Task: estimate the r2SCAN result for titania (100) in #60.
Answer: IP 8.09 eV
In experiments on TiO2 (phase not stated), the ionisation energy is 7.3 eV.

Task: estimate the r2SCAN result for the (20-1) surface of Ca3V2O8 in C2/m.
Answer: IP 5.51 eV

Task: estimate the r2SCAN result for Ga₂N₂Sr (101̄4) in #166.
Answer: IP 2.70 eV

Q: What does r2SCAN+rVV10 give for a (100)-oriented surface of (C₂H₆)(CH₄)(HCl)₂(PCl₂F) in #2?
A: The IP is 7.15 eV.

Task: estimate the PBEsol result for AlBO₄Zn (010) in #62.
Answer: IP 5.78 eV

Q: What does r2SCAN give for the (101) surface of CsAgF2 in P4/mmm?
A: The IP is 4.38 eV.

Q: What does r2SCAN+U give for the (100) surface of Lu3BiMo2O12 in P21/c?
A: The IP is 6.66 eV.

Task: estimate the r2SCAN+rVV10 result for scandium pyrogermanate (001) in #96.
Answer: IP 7.25 eV

Task: estimate the r2SCAN result for Ca₂MgN₂ (100) in #14.
Answer: IP 2.08 eV

Task: estimate the r2SCAN result for the (010) surface of Ag2Ge2Sb2Se5S in Pc.
Answer: IP 5.30 eV

Q: What does r2SCAN+U give for Nb₄O₁₀TiV₃ (001) in #15?
A: The IP is 2.77 eV.

Q: What does r2SCAN give for ScSiTe₃ (0001) in #148?
A: The IP is 5.70 eV.

Task: estimate the r2SCAN+rVV10 result for Ba₄Bi₂Te (100) in #122.
Answer: IP 3.57 eV

Task: estimate the r2SCAN result for Cl₆Cu₂Ga₂Hg₃S₂ (010) in #15.
Answer: IP 5.13 eV

Q: What does r2SCAN+U give for CuK₃O₃ (111) in #2?
A: The IP is 2.10 eV.

Task: estimate the r2SCAN result for O₅Ti₂Tl₂ (001) in #12.
Answer: IP 5.42 eV